Computed values

tetragonal Ge$_{3}$Ir$_{4}$SiY$_{2}$ [P$\bar{4}$m2], V$_{Ir}^{0}$ (site 1 of 3), 30-atom simulation cell by r2SCAN → density of states within about 0.4 eV of the Fermi level 0.473 states/eV per atom
tetragonal NiOTe [P4/nmm], N$_{O}$, 25% N substitution by LDA → density of states within about 0.4 eV of the Fermi level 0.694 states/eV per atom
triclinic MoTa$_{7}$ [P$\bar{1}$], Mo$_{Ta}^{0}$ (next to 8 Ta), 32-atom simulation cell by PBEsol → density of states within about 0.4 eV of the Fermi level 1.165 states/eV per atom
tetragonal Hf$_{3}$Te$_{2}$ [I4/mmm], In$_{Hf}$ (10-fold site), site fraction 1/15 by r2SCAN+rVV10 → density of states within about 0.4 eV of the Fermi level 0.480 states/eV per atom